DFT results

compound, space group, system, theory, result, measured
18R-zinc monosulfide, R3m, "initial symmetry R3m, configuration 1", DFT-PBE, cell length a 3.849 Å; lattice constant c 56.64 Å; density 4.008 g/cc; average nearest-neighbour interatomic distance 2.357 Å; closest interatomic contact involving zinc 2.357 Å, "a = 3.82, c = 65.52 Å (21R); ZnS (wurtzite, P63mc): density = 4.1 g/cm³ (300 K)"
Ge3Ni8Si, P-6m2, at p = 12 GPa, DFT-r2SCAN, volume 10.7 Å^3/atom, -